Calculated properties

Compound	Space group	Theory	Mean interatomic distance between strontium and its 3 nearest neighbouring atoms [Å]
Sr2Sb2O2Se3	C2/m, monoclinic	r2SCAN	2.502